Calculated properties

With B3LYP-D4/C-PCM with no outer waters, we obtain for [Ba(C4H4O6)(H2O)6] in water (distorted tricapped trigonal prismatic, singlet, ligand bound by 2 alcohol OH and 1 carboxyl O, protonated at coordinated alcohol O ×2; ligand, in any protonation state: L-tartrate) a Ba–O_carboxyl bond distance of 2.770 Å, a shortest bond length from Ba to the ligand's alcohol OH of 2.822 Å, a longest bond length from Ba to the ligand's alcohol OH of 2.940 Å, a shortest Ba–O_w bond distance of 2.817 Å and a max. barium–water bond length r(Ba–O_w) of 2.911 Å.